DFT results

RPA@PBEsol//r2SCAN+rVV10 predicts that MoF6 on trimethylsilylated α-cristobalite SiO2(101) (2.4 OSiMe3 and 2.4 OH per nm²) (not dissociated, surface concentration 0.61E14 cm-2) (remark: not checked against measurements; one of several forms of this termination) has an adsorption energy E_ads (negative = exothermic) of -0.18 eV. ωB97M-V//ωB97X-D3(BJ) predicts that the gas-phase dissociation Rh(acac)(CO) → Rh(CO) + acac (acac: acetylacetonato) (remark: not checked against measurements) has a bond strength (BDE, 0 K) of 3.32 eV. CCSD(T)//PBE0-D3(BJ) predicts that the gas-phase reaction Ti(NMe2)3(OMe) → TiH(NMe2)3 + HCHO (remark: not checked against measurements; the saddle lies below the separated products) has a Δ‡H at 298 K (one step) of 242.8 kJ mol⁻¹. optB88-vdW//rev-vdW-DF2 gives Cl transfer from adsorbed SiClF3 to the Mo/Si-terminated tetragonal MoSi2(110) surface to give SiF3* and Cl* (remark: the same calculation in rev-vdW-DF2 missed its lab check) an activation energy from the adsorbed reactant of 0.37 eV and a transition-state energy relative to the gas-phase reactant of -0.16 eV. rev-vdW-DF2//r2SCAN+rVV10 gives the reaction [C4H7O]* + Hf(MeCp)2Me(OMe) → Me* + [C4H7O]Hf(MeCp)2(OMe)* (Hf(MeCp)2Me(OMe) = methoxo(methyl)bis(methylcyclopentadienyl)hafnium) at a full inhibitor layer of butanal (bound by butanal → C4H7O* + ½ H2; 4.0 per nm²), less one molecule per cell, on bare tungsten(110) (lateral cell area: 1.48 nm²) (remark: not checked against measurements; from a constrained structure, not a true saddle) an ETS relative to the separated reactants of 0.31 eV and a transition-state energy relative to the adsorbed state of 1.26 eV. transition-state theory on optB88-vdW//r2SCAN+rVV10 predicts that the reaction O-H* + Ru(EtCp)2 → O-Ru(EtCp)* + EtCpH (Ru(EtCp)2 = bis(ethylcyclopentadienyl)ruthenium) at a full inhibitor layer of ethanol (bound by EtOH + OH* → C2H5O* + H2O; 4.1 per nm²), less one molecule per cell, on amorphous TiO2 surface bearing 4.1 OH groups per nm² (1.46 nm² supercell, gas pressure 10 Pa) (remark: not checked against measurements; an unconfirmed saddle; one patch of a glass that a learned potential made; the separated products may be too high; with estimated vibrations) has a base-10 logarithm of the per-site net rate in s⁻¹ at 150 °C, assuming no competing reactions of -18.3, a base-10 logarithm of the per-site net rate in s⁻¹ at 250 °C, assuming no competing reactions of -14.5 and a base-10 logarithm of the per-site net rate in s⁻¹ at 350 °C, assuming no competing reactions of -11.7. rev-vdW-DF2 predicts that adsorbed AsH3 on the distorted bare c-TaN(100) surface (coverage 0.65 per nm², reacted: split into AsH2 (on Ta) and H (on Ta), 1 As-H bond opened) (remark: the same calculation in r2SCAN+rVV10 missed its lab check; the thin slab distorts; the surface is metastable, as it has a lower form; other products may be lower) has a reactive adsorption energy E_ads vs. gas-phase adsorbate (more negative = stronger binding) of -1.91 eV. LAK + Boltzmann transport with a constant relaxation time gives TiCuSi (Pnma, no. 62) (r2SCAN-optimized geometry with lattice parameters b < a < c) (remark: the same calculation in r2SCAN missed its lab check on Hall coefficients for a constant mean free path) a low-field ordinary Hall constant at 295 K for a field applied along the a direction (positive if hole-like) of 0.790 ×10⁻¹⁰ m³/C, an ordinary Hall coefficient for B ∥ b and ωcτ ≪ 1 at 295 K (RH < 0 for electrons) of 5.39 ×10⁻¹⁰ m³/C, a low-field ordinary RH (295 K, H ∥ c) of 2.96 ×10⁻¹⁰ m³/C and an ordinary RH at 295 K (low-field limit, directional average, negative if electron-like) of 3.05 ×10⁻¹⁰ m³/C. PBE0-D3(BJ)/SMD//B3LYP-D4 predicts that HF-induced Si–Si bond scission in the silicon model cluster Si(SiH3)F2–SiH3 in the aqueous phase (explicit solvation by 6 further H2O, 1 mol dm⁻³ etchant, by an associative mechanism) (remark: this method missed its lab check; B3LYP-D4 and ωB97M-V disagree, so the saddle may be misplaced) has a Δ‡G at 25 °C (greatest increase from the reactants or any preceding local minimum) of 86.2 kJ mol⁻¹ and a log10(k_Eyring/s⁻¹) per bond at 25 °C with 1 mol/L etchant of -2.3. ωB97X-D3(BJ) gives gaseous RhOI⁺ (quartet, cation of: iodooxorhodium) (remark: a ground state's spin is unsure) a harmonic frequency 1 of 3 (lowest to highest) of 161 cm-1, a harmonic frequency 2 of 3 (lowest to highest) of 220 cm-1 and a harmonic frequency 3 of 3 (lowest to highest) of 993 cm-1. harmonic transition-state theory on rev-vdW-DF2 gives the reaction TiH(CH3)Cl2* → Ti(CH3)Cl2* + H* on Al-terminated Al3Ti(110) (remark: this method missed its lab check on barriers) a log10(k1/s⁻¹), forward step, T = 200 °C of 5.7, a log10(k1/s⁻¹), forward step, T = 300 °C of 7.1, a log10(k1/s⁻¹), forward step, T = 400 °C of 8.2 and a log10 of the reverse rate constant in s⁻¹ at 300 °C, per site at unit coverages of 10.2. a collision-limit estimate on CCSD(T)//PBE0-D3(BJ) gives the gas-phase reaction Ir(thd)(CO)2 → Ir(CO)2 + thd (thd: 2,2,6,6-tetramethyl-3,5-heptanedionato) (remark: not checked against measurements; spin-orbit coupling is treated only roughly) an upper-limit estimate of log10(k∞ / s⁻¹) at T = 200 °C of -28.8, an upper-limit estimate of log10(k∞ / s⁻¹) at T = 300 °C of -20.0 and an upper-limit estimate of log10(k∞ / s⁻¹) at T = 400 °C of -13.9. CCSD(T)//ωB97X-D3(BJ) gives electron-attachment-induced NH3 loss from gas-phase BH2(NH3) giving BH2⁻ (remark: not checked against measurements; a ground state's spin is unsure) an Eth (thermochemical, 0 K) of 1.02 eV. B2GP-PLYP-D3(BJ)//ωB97X-D3(BJ) predicts that gaseous iPr-fmd (name: the neutral radical of the N,N'-diisopropylformamidinato ligand) (remark: not checked against measurements) has a vertical ionization energy of 8.77 eV, an ionization energy (adiabatic, cation rearranged) of 5.50 eV, a vertical EA of 1.92 eV and an anion vertical electron detachment energy (VEDE) of 2.18 eV. r2SCAN + T-matrix and Boltzmann transport gives Mg in an interstitial position in cubic boron nitride (q = +2, defect density 1×10²⁰ cm⁻³, without phonon-carrier scattering) (remark: this method missed its lab check on dopants that give free carriers; the defect's scattering is probably a little low) a lattice thermal conductivity suppression (1 − κL/κL,0) at 300 K of 64 % and an increase in thermal resistivity at 300 K of 2.2 m K/kW. transition-state theory on HSE06-D3(BJ)//r2SCAN+rVV10 gives the reaction Ge2H6(g) → GeH3* + GeH3* (dissociative adsorption) at the two atoms of one dimer (bare Ge and bare Ge) on otherwise hydrogen-covered Si0.75Ge0.25(001)-(2×1) surface, epitaxially strained to the Si lattice parameter (−1.0%) (2.36 nm² slab cell) (remark: r2SCAN+rVV10 missed its lab check on barriers; one random arrangement of the alloy) a log10 of the reaction rate per free site in s⁻¹ from the gas at 1 Torr and 400 °C of -0.2, a log10 of the reaction rate per free site in s⁻¹ from the gas at 1 Torr and 600 °C of 0.3, a log10 of the reaction rate per free site in s⁻¹ from the gas at 1 Torr and 800 °C of 0.7, a log10 of the reaction rate per free site in s⁻¹ from the gas at 1 Torr and 1000 °C of 0.9, a lg(k/s⁻¹), adsorbed state → TS, at 400 °C of 5.9 and a lg(k/s⁻¹), adsorbed state → TS, at 600 °C of 7.4.